DFT results

Calculations on CdTe:N (F-43m, N_N = 9.0×10²⁰ cm⁻³, 6.25% of Te sites) (periodic array of neutral dopants, at the undoped r2SCAN+rVV10 lattice, no spin-orbit coupling) with LAK on r2SCAN geometries (remark: the same calculation in HSE06 missed its lab check) yield an increase in the optical gap ΔEg,opt of -0.036 eV, a hole optical effective mass of 0.708 m_e and an unscreened free-carrier plasma energy of 1.33 eV.
Calculations on Ia-3 In2O3 with 9.5×10²⁰ Mo atoms/cm³ occupying 3.12% of the In positions (periodic array of neutral dopants, site beside 6 O, at the undoped r2SCAN lattice, site symmetry -3, no spin-orbit coupling) with r2SCAN meta-GGA (remark: the same calculation in HSE06 missed its lab check; another form is close in energy, and other methods may prefer it; dopant states pin the Fermi level, so the carrier count is an estimate) yield a Burstein–Moss shift ΔEBM (undoped host, rigid bands, same electron concentration) of 0.539 eV, an electron effective mass from the plasma frequency (undoped host, rigid bands, same n) of 0.281 m_e and a bare plasma frequency ωp of the pristine host under rigid-band n-type doping to the same carrier density of 1.01 eV.
Calculations on GaSb:Sn (F-43m, N_Sn = 2.7×10²⁰ cm⁻³, 1.56% of Ga sites) (periodic array of neutral dopants, at the undoped r2SCAN+rVV10 lattice, no spin-orbit coupling) with LAK on r2SCAN geometries (remark: the same calculation in HSE06 missed its lab check) yield a Burstein–Moss shift ΔEBM (undoped host, rigid bands, same electron concentration) of 0.387 eV, an electron effective mass from the plasma frequency (undoped host, rigid bands, same n) of 0.162 m_e and a bare plasma frequency ωp of the pristine host under rigid-band n-type doping to the same carrier density of 1.53 eV.
Calculations on the P6₃mc phase of ZnO with 1.39% of its zinc atoms replaced by vanadium (5.9×10²⁰ cm⁻³) (periodic array of neutral dopants, at the undoped r2SCAN lattice, no spin-orbit coupling) with TASK on r2SCAN geometries (remark: the same calculation in HSE06 missed its lab check) yield a Burstein–Moss shift ΔEBM (undoped host, rigid bands, same electron concentration) of 0.882 eV, an electron effective mass from the plasma frequency (undoped host, rigid bands, same n) of 0.398 m_e and a bare plasma frequency ωp of the pristine host under rigid-band n-type doping to the same carrier density of 1.43 eV.
With LAK on r2SCAN geometries, we obtain for the R3m phase of InGaZnO4 with lanthanum impurities occupying 6.25% of the zinc lattice sites (7.7×10²⁰ per cm³) (crystal with Ga and Zn in separate layers, periodic array of neutral dopants, at the undoped r2SCAN lattice, no spin-orbit coupling) (remark: the same calculation in HSE06 missed its lab check) a Burstein–Moss shift ΔEBM (undoped host, rigid bands, same electron concentration) of 0.979 eV, an electron effective mass from the plasma frequency (undoped host, rigid bands, same n) of 0.394 m_e and a bare plasma frequency ωp of the pristine host under rigid-band n-type doping to the same carrier density of 1.64 eV.
With r2SCAN meta-GGA, we obtain for InSb:Cd (F-43m, N_Cd = 2.3×10²⁰ cm⁻³, 1.56% of In sites) (periodic array of neutral dopants, at the undoped r2SCAN+rVV10 lattice, no spin-orbit coupling) (remark: the same calculation in HSE06 missed its lab check) an increase in the optical gap ΔEg,opt of 0.251 eV, a hole optical effective mass of 0.370 m_e and an unscreened free-carrier plasma energy of 0.917 eV.
With r2SCAN meta-GGA, we obtain for Ge (Fd-3m) with Be on 1.56% of the Ge sites (6.8×10²⁰ cm⁻³) (periodic array of neutral dopants, at the undoped r2SCAN lattice, no spin-orbit coupling, conduction band edge taken at L) (remark: the same calculation in HSE06 missed its lab check) an increase in the optical gap ΔEg,opt of 0.930 eV, a hole optical effective mass of 0.318 m_e and an unscreened free-carrier plasma energy of 2.43 eV.
Calculations on Zn2SnO4 (P4122) doped to 1.5×10²¹ cm⁻³ with In on the Zn sublattice (6.25% of sites) (periodic array of neutral dopants, site beside 6 O, at the undoped r2SCAN lattice, site symmetry 2, no spin-orbit coupling) with r2SCAN meta-GGA (remark: the same calculation in HSE06 missed its lab check; another form is close in energy, and other methods may prefer it) yield a Burstein–Moss shift ΔEBM (undoped host, rigid bands, same electron concentration) of 1.375 eV, an electron effective mass from the plasma frequency (undoped host, rigid bands, same n) of 0.471 m_e and a bare plasma frequency ωp of the pristine host under rigid-band n-type doping to the same carrier density of 2.13 eV.
Calculations on CdTe:P (F-43m, N_P = 9.0×10²⁰ cm⁻³, 6.25% of Te sites) (periodic array of neutral dopants, at the undoped r2SCAN+rVV10 lattice, no spin-orbit coupling) with r2SCAN meta-GGA (remark: the same calculation in HSE06 missed its lab check) yield an increase in the optical gap ΔEg,opt of 0.322 eV, a hole optical effective mass of 0.645 m_e and an unscreened free-carrier plasma energy of 1.39 eV.
With LAK on r2SCAN geometries, we obtain for Zn2SnO4 (P4122) doped to 3.1×10²¹ cm⁻³ with W on the Sn sublattice (25% of sites) (periodic array of neutral dopants, at the undoped r2SCAN lattice, no spin-orbit coupling) (remark: the same calculation in HSE06 missed its lab check; dopant states pin the Fermi level, so the carrier count is an estimate) a Burstein–Moss shift ΔEBM (undoped host, rigid bands, same electron concentration) of 0.217 eV, an electron effective mass from the plasma frequency (undoped host, rigid bands, same n) of 0.286 m_e and a bare plasma frequency ωp of the pristine host under rigid-band n-type doping to the same carrier density of 0.545 eV.
With HSE06 on r2SCAN geometries, we obtain for substitutionally Br-doped w-CdS (P6₃mc), Br_S at 2.78% site fraction of the S sublattice, 5.5×10²⁰ cm⁻³ (periodic array of neutral dopants, at the undoped r2SCAN+rVV10 lattice, no spin-orbit coupling) (remark: this method missed its lab check) a Burstein–Moss shift ΔEBM (undoped host, rigid bands, same electron concentration) of 1.106 eV, an electron effective mass from the plasma frequency (undoped host, rigid bands, same n) of 0.358 m_e and a bare plasma frequency ωp of the pristine host under rigid-band n-type doping to the same carrier density of 1.46 eV.
With TASK on r2SCAN geometries, we obtain for rutile GeO2 (P42/mnm) with F/(F+O) = 2.08% (1.5×10²¹ cm⁻³) (periodic array of neutral dopants, at the undoped r2SCAN lattice, no spin-orbit coupling) (remark: the same calculation in HSE06 missed its lab check) a Burstein–Moss shift ΔEBM (undoped host, rigid bands, same electron concentration) of 1.458 eV, an electron effective mass from the plasma frequency (undoped host, rigid bands, same n) of 0.500 m_e and a bare plasma frequency ωp of the pristine host under rigid-band n-type doping to the same carrier density of 2.03 eV.
With TASK on r2SCAN geometries, we obtain for the R3m phase of InGaZnO4 with scandium impurities occupying 6.25% of the zinc lattice sites (7.7×10²⁰ per cm³) (crystal with Ga and Zn in separate layers, periodic array of neutral dopants, at the undoped r2SCAN lattice, no spin-orbit coupling) (remark: the same calculation in HSE06 missed its lab check) a Burstein–Moss shift ΔEBM (undoped host, rigid bands, same electron concentration) of 0.922 eV, an electron effective mass from the plasma frequency (undoped host, rigid bands, same n) of 0.402 m_e and a bare plasma frequency ωp of the pristine host under rigid-band n-type doping to the same carrier density of 1.62 eV.
Calculations on InP (space group F-43m) doped with Hg to 1.2×10²¹ cm⁻³ (6.25% substitution of In) (periodic array of neutral dopants, at the undoped r2SCAN+rVV10 lattice, no spin-orbit coupling) with TASK on r2SCAN geometries (remark: the same calculation in HSE06 missed its lab check) yield a ΔEBM (pristine host, rigid-band model, equal hole density) of 0.502 eV, an optical mass m_opt of the pristine host in the rigid-band approximation (RBA) at equivalent hole doping of 0.520 m_e and a rigid-band unscreened plasma energy of the pristine host at equal hole density of 1.80 eV.
Calculations on In2O3 (Ia-3) doped on In sites at an atomic ratio Ce/(Ce + In) = 6.25% (1.9×10²¹ cm⁻³) (periodic array of neutral dopants, site beside 6 O, at the undoped r2SCAN lattice, site symmetry 2, no spin-orbit coupling) with LAK on r2SCAN geometries (remark: the same calculation in HSE06 missed its lab check; another form is close in energy, and other methods may prefer it; dopant states pin the Fermi level, so the carrier count is an estimate) yield a Burstein–Moss shift ΔEBM (undoped host, rigid bands, same electron concentration) of 0.936 eV, an electron effective mass from the plasma frequency (undoped host, rigid bands, same n) of 0.353 m_e and a bare plasma frequency ωp of the pristine host under rigid-band n-type doping to the same carrier density of 1.54 eV.
With r2SCAN meta-GGA, we obtain for MgZnO2 (Pmc2₁) with 3.12% Si on the Zn site, 6.6×10²⁰ Si atoms/cm³ (ordered alloy, periodic array of neutral dopants, at the undoped r2SCAN lattice, no spin-orbit coupling) (remark: the same calculation in HSE06 missed its lab check) a Burstein–Moss shift ΔEBM (undoped host, rigid bands, same electron concentration) of 1.109 eV, an electron effective mass from the plasma frequency (undoped host, rigid bands, same n) of 0.506 m_e and a bare plasma frequency ωp of the pristine host under rigid-band n-type doping to the same carrier density of 1.90 eV.
With HSE06 on r2SCAN geometries, we obtain for GaAlAs2 (P-4m2) at a substitutional Mg doping level of 1.4×10²¹/cm³ (12.5% of Ga positions) (ordered alloy, periodic array of neutral dopants, at the undoped r2SCAN lattice, no spin-orbit coupling) (remark: this method missed its lab check) an increase in the optical gap ΔEg,opt of 0.500 eV, a hole optical effective mass of 0.533 m_e and an unscreened free-carrier plasma energy of 1.88 eV.
With HSE06 on r2SCAN geometries, we obtain for ZnSe (space group F-43m) doped with P to 1.4×10²¹ cm⁻³ (6.25% substitution of Se) (periodic array of neutral dopants, at the undoped r2SCAN lattice, no spin-orbit coupling) (remark: this method missed its lab check) an increase in the optical gap ΔEg,opt of 0.323 eV, a hole optical effective mass of 0.669 m_e and an unscreened free-carrier plasma energy of 1.68 eV.
With r2SCAN meta-GGA, we obtain for ZnO (space group P63mc) doped with 2.6×10²¹ cm⁻³ Ti (6.25% of the Zn sublattice) (periodic array of neutral dopants, at the undoped r2SCAN lattice, site symmetry m, no spin-orbit coupling) (remark: the same calculation in HSE06 missed its lab check; another form is close in energy, and other methods may prefer it) a Burstein–Moss shift ΔEBM (undoped host, rigid bands, same electron concentration) of 1.998 eV, an electron effective mass from the plasma frequency (undoped host, rigid bands, same n) of 0.584 m_e and a bare plasma frequency ωp of the pristine host under rigid-band n-type doping to the same carrier density of 2.50 eV.
Calculations on GaAlAs2:C (P-4m2, [C] = 6.8×10²⁰ cm⁻³, 3.12% of As sites) (ordered alloy, periodic array of neutral dopants, at the undoped r2SCAN lattice, no spin-orbit coupling) with LAK on r2SCAN geometries (remark: the same calculation in HSE06 missed its lab check) yield an increase in the optical gap ΔEg,opt of 0.111 eV, a hole optical effective mass of 0.514 m_e and an unscreened free-carrier plasma energy of 1.35 eV.
With HSE06 on r2SCAN geometries, we obtain for GaSb (space group F-43m) doped with Se to 1.1×10²¹ cm⁻³ (6.25% substitution of Sb) (periodic array of neutral dopants, at the undoped r2SCAN+rVV10 lattice, no spin-orbit coupling) (remark: this method missed its lab check; the sampled k-points may miss some valleys) an absorption-edge upshift ΔE (undoped host + jellium, same electron concentration n) of 0.650 eV, an electron optical effective mass (undoped host, same electron concentration, jellium background) of 0.201 m_e and an unscreened plasma energy Ep of the undoped host with an equal conduction-electron density on a uniform positive background of 2.75 eV.
Calculations on InSb:S (F-43m, N_S = 9.0×10²⁰ cm⁻³, 6.25% of Sb sites) (periodic array of neutral dopants, at the undoped r2SCAN+rVV10 lattice, no spin-orbit coupling) with LAK on r2SCAN geometries (remark: the same calculation in HSE06 missed its lab check) yield a Burstein–Moss shift ΔEBM (undoped host, rigid bands, same electron concentration) of 1.071 eV, an electron effective mass from the plasma frequency (undoped host, rigid bands, same n) of 0.210 m_e and a bare plasma frequency ωp of the pristine host under rigid-band n-type doping to the same carrier density of 2.43 eV.
With r2SCAN meta-GGA, we obtain for MgZnO2 (Pmc21) with 6.25% of the Zn sites occupied by Ce (1.3×10²¹ cm⁻³) (ordered alloy, periodic array of neutral dopants, at the undoped r2SCAN lattice, no spin-orbit coupling) (remark: the same calculation in HSE06 missed its lab check; dopant states pin the Fermi level, so the carrier count is an estimate) a Burstein–Moss shift ΔEBM (undoped host, rigid bands, same electron concentration) of 1.018 eV, an electron effective mass from the plasma frequency (undoped host, rigid bands, same n) of 0.488 m_e and a bare plasma frequency ωp of the pristine host under rigid-band n-type doping to the same carrier density of 1.78 eV.
Calculations on ZnTe (F-43m) with Na on 6.25% of the Zn sites (1.1×10²¹ cm⁻³) (periodic array of neutral dopants, at the undoped r2SCAN+rVV10 lattice, no spin-orbit coupling) with TASK on r2SCAN geometries (remark: the same calculation in HSE06 missed its lab check) yield a ΔEBM (pristine host, rigid-band model, equal hole density) of 0.452 eV, an optical mass m_opt of the pristine host in the rigid-band approximation (RBA) at equivalent hole doping of 0.537 m_e and a rigid-band unscreened plasma energy of the pristine host at equal hole density of 1.69 eV.
With LAK on r2SCAN geometries, we obtain for Zn2SnO4 (P4122) with In on 12.5% of the Zn sites (3.1×10²¹ cm⁻³) (periodic array of neutral dopants, site beside 4 O, at the undoped r2SCAN lattice, site symmetry 2, no spin-orbit coupling) (remark: the same calculation in HSE06 missed its lab check; another form is close in energy, and other methods may prefer it) a Burstein–Moss shift ΔEBM (undoped host, rigid bands, same electron concentration) of 1.902 eV, an electron effective mass from the plasma frequency (undoped host, rigid bands, same n) of 0.575 m_e and a bare plasma frequency ωp of the pristine host under rigid-band n-type doping to the same carrier density of 2.72 eV.
With LAK on r2SCAN geometries, we obtain for MgZnO2 (Pmc21) with 6.25% of the Zn sites occupied by Nb (1.3×10²¹ cm⁻³) (ordered alloy, periodic array of neutral dopants, at the undoped r2SCAN lattice, no spin-orbit coupling) (remark: the same calculation in HSE06 missed its lab check) a Burstein–Moss shift ΔEBM (undoped host, rigid bands, same electron concentration) of 1.094 eV, an electron effective mass from the plasma frequency (undoped host, rigid bands, same n) of 0.505 m_e and a bare plasma frequency ωp of the pristine host under rigid-band n-type doping to the same carrier density of 1.90 eV.